Simulation summary

According to DFT-LDA, inverse perovskite La₃InN has a density of states within about 0.4 eV of the Fermi energy of 0.602 states/eV per atom. At the r2SCAN meta-GGA level, a (112̄0)-oriented surface of RuCo₂Ni (R3m, rhombohedral) (6.3 Å film) (remark: doubtful) shows a WF of 4.45 eV.